First-principles data

When a Si dangling bond back-bonded to three N atoms near the interface of Si3N4 on the polar faces of Al0.25Ga0.75N (5.1 Å into the amorphous Si3N4 from interface 2, the N face, (000-1), of Al0.25Ga0.75N against Si3N4, total charge 0, reaction: Si• + NH3 → Si-NH2 + H) is calculated with HISS (remark: one path at one site in one model; the bonds that change differ from those named; an end point may not be fully relaxed; not checked against measurements), the E_TS relative to neutral DB + NH3(g) is 1.04 eV and the final-state energy, E_FS, with the bare neutral dangling bond and NH3 in the gas phase as the energy zero is 0.66 eV. We ran RPBE on a Si dangling bond backed by two O and one Si near the SiO2/Si(111) interface (1.4 Å into the amorphous SiO2 from interface 1, total charge 0, reaction: Si• + NH3 → Si-NH2 + H) (remark: one path at one site in one model; the bonds that change differ from those named; the released atom ends up bonded, not free; only one step of a longer route, starting from an intermediate; not checked against measurements) and found that its E_TS relative to neutral DB + NH3(g) is 0.16 eV.